Crystal  Space group  Case  Method  Lattice thermal conductivity within one 100 nm grain (a) [W/(m K)]  Lattice thermal conductivity within one 100 nm grain (b) [W/(m K)]  Lattice thermal conductivity within one 100 nm grain (c) [W/(m K)]
Ag2CdO4  I41/amd  at 600 K  r²SCAN  7.5  7.5  0.81